According to rev-vdW-DF2, an ordered monolayer of the phosphonic acid C11H25O3P (R-PO(OH)2 → RPO3H* + H*, R = undecyl, H* on a surface anion) on adsorbate-free rutile-type TiO₂(110) (2.61 molecules per nm², 1 per cell) (remark: sensitive to the slab's thickness) has a number of gauche bonds in the tails of 0 per cell, a mean number of bonds to the surface of 2 per molecule and a mean bond length from the molecule's O to the surface's Ti of 2.04 Å.